Calculations on monoclinic PtAs2 (space group C2/c) with PBE (remark: doubtful) yield a mean electron mass of 0.15 electron masses.
With LDA, we obtain for monoclinic ScAlSi2O7 (space group C2) a mean electron mass of 1.48 electron masses.
Calculations on rhombohedral InLuO3 (space group R32) (on the lattice of GaLuO3) with PBE yield a mean electron mass of 0.31 electron masses.
With PBE+D3(BJ), we obtain for trigonal MoSeS (space group P-3m1) a mean electron mass of 0.63 electron masses.
Calculations on Pb2ZrTiO6 (space group P4/mmm) (at 1.5 GPa) with PBEsol (remark: doubtful: the differences between the cells may be largely numerical noise or rounding) yield a mean electron mass of 0.75 electron masses.
Calculations on trigonal Se (space group P3221) (-1% uniaxial strain along [0001]) with PBEsol+D3(BJ) yield a mean electron mass of 0.09 electron masses.
Calculations on monoclinic Zn5Ge3O8 (space group Cm) with LDA yield a mean electron mass of 0.17 electron masses.
Calculations on rhombohedral BaNi2V2O8 (space group R-3) with PW91 yield a mean electron mass of 4.66 electron masses.
Calculations on monoclinic Cd5HgS6 (space group Cm) with r2SCAN yield a mean electron mass of 0.13 electron masses.
Calculations on monoclinic Ga5AlAs6 (space group Cm) (+1% biaxial strain in the (001) plane, other dimensions held) with r2SCAN yield a mean electron mass of 0.06 electron masses.
With PBEsol, we obtain for B4AsN3 (space group P-43m) a mean electron mass of 0.30 electron masses.
Calculations on tetragonal Sc4InN5 (space group I4/m) with LAK yield a mean electron mass of 0.52 electron masses.
Calculations on moganite (SiO2) (space group C2/c) (+1% uniaxial strain along [001]) with PBEsol yield a mean electron mass of 0.50 electron masses. In the lab, SiO2 (amorphous) shows an electron mass of 0.5 m_e (film, tunnelling effective mass, thermally grown thin oxide, Fowler-Nordheim tunnelling).
With LDA, we obtain for monoclinic BaLaBiI8 (space group C2) a mean electron mass of 0.49 electron masses.
Calculations on GeSi5N8 (space group I-4) (-1.5% biaxial strain in the (001) plane) with GFN1-xTB (tight binding) yield a mean electron mass of 1.12 electron masses.
Calculations on hexagonal InGaSSe (space group P-6m2) with PBE+D3(BJ) yield a mean electron mass of 0.12 electron masses.
With PBEsol, we obtain for SbAsNb2O8 (space group P1) a mean electron mass of 1.40 electron masses.
With PBEsol, we obtain for hexagonal K5AgS3 (space group P-62m) a mean electron mass of 0.31 electron masses.
Calculations on orthorhombic Ba3Ti2ZrO9 (space group Cmmm) with PBE yield a mean electron mass of 0.66 electron masses.
Calculations on LaBN2 (space group P-1) (+3% biaxial strain in the (010) plane, other dimensions held) with PBEsol yield a mean electron mass of 1.60 electron masses.
With revTPSS, we obtain for monoclinic Ge3SiO8 (space group P2/m) (+2% biaxial strain in the (100) plane) a mean electron mass of 0.24 electron masses.
Calculations on orthorhombic Y2AlN3 (space group Immm) with mBJ yield a mean electron mass of 0.38 electron masses.
Calculations on rhombohedral InGaAl2O6 (space group R3) with PBE yield a mean electron mass of 0.29 electron masses.
Calculations on tetragonal HfSnSi2O8 (space group I-4m2) with PBEsol yield a mean electron mass of 0.42 electron masses.
Calculations on Cu2InGaO4 (space group Pnnm) (-1% biaxial strain in the (100) plane) with PBE yield a mean electron mass of 0.47 electron masses.
Calculations on trigonal Rb2PtC2 (space group P-3m1) with PBEsol yield a mean electron mass of 0.29 electron masses.
With PBEsol, we obtain for CsBrF (space group I4/mmm) (-0.75% biaxial strain in the (001) plane) a mean electron mass of 1.28 electron masses.
With PBE+D4, we obtain for monoclinic Sr2SeSO2 (space group Cc) (+2% biaxial strain in the (001) plane) a mean electron mass of 0.76 electron masses.
With PBE, we obtain for Ba2ZrSnO6 (space group P4/mmm) a mean electron mass of 0.39 electron masses.
With RPBE, we obtain for CuBiS2 (space group Pnma) (+1.2% biaxial strain in the (001) plane) a mean electron mass of 0.40 electron masses.
With PBEsol, we obtain for trigonal Ba2CaHf3O9 (space group P-3m1) a mean electron mass of 0.47 electron masses.
Calculations on orthorhombic Ca2BiTaO6 (space group Pmm2) with revPBE yield a mean electron mass of 2.55 electron masses.